With rSCAN, we obtain for neutral $\mathrm{Sn_{Bi}}$ in rhombohedral Au$_2$BiIn$_2$Sn (space group R3m) (supercell size: 24 atoms) an electronic density of states near the Fermi level (within about 0.4 eV) of 0.369 states/eV per atom.